First-principles data

Crystal, System, Theory, Remark, Result
Ge at the Σ5 (210)[001] symmetric tilt grain boundary in fcc Cu, one solute atom per 0.86 nm², DFT (PBEsol), only its sign in r2SCAN was checked against measurements, Rice-Wang change in the work of separation per solute atom (negative if embrittling) (solute left where the cleavage finds it) -0.47 eV
Cl-for-Al substitution at the coincidence-type interphase boundary between (111)-oriented Al3Sc and (0001)-oriented Ti, "interfacial solute density of one atom per 0.87 nm², 1:4 surface cells in coincidence at 0°, titanium layer strained by -1.6% and -1.6%", DFT (r2SCAN), "this method missed its lab check; an idealized interface, with no sites tried inside the Ti; the conductor would break within itself first", Rice-Wang change in the work of separation per solute atom (negative if embrittling) (solute on the Al3Sc fracture surface) -2.06 eV; change in the work of separation per area (solute on the Al3Sc fracture surface) -0.38 J/m²
O-doped Σ13 (510)[001] symmetric tilt grain boundary in bcc Mo, areal solute density 1/0.76 nm⁻², RPBE, only its sign in r2SCAN was checked against measurements, Rice-Wang change in the work of separation per solute atom (negative if embrittling) (solute left where the cleavage finds it) -1.33 eV
Mg at the symmetric [1-210] tilt grain boundary with (10-11) boundary plane in hcp Ru, areal solute density 1/0.66 nm⁻², RPBE, only its sign in r2SCAN was checked against measurements, Rice-Wang change in the work of separation per solute atom (negative if embrittling) (solute at its most stable site on either fracture surface) -1.35 eV